compound & case & theory & remark & piezoelectric constant e31 [C/m²] & piezoelectric constant e32 [C/m²] & piezoelectric constant e15 [C/m²] & piezoelectric constant e24 [C/m²] \\
\hline
polar orthorhombic (Pca21) HfO2 with Sc on 9.38% of the cation sites and V on 9.38% of the cation sites & stress-free, one quasi-random Hf26Sc3V3O64 cell, single domain, axis 1 the long one and 3 along the polarization as counted from fluorite & HSE06 & not checked against measurements & -1.40 & -0.84 & -0.51 & 0.26 \\